Simulation summary

According to r2SCAN meta-GGA, Al2MgSe4 in I-42m, No. 121 (+1.5% biaxial strain in the (001) plane) has a computed lowest direct bandgap of 2.674 eV.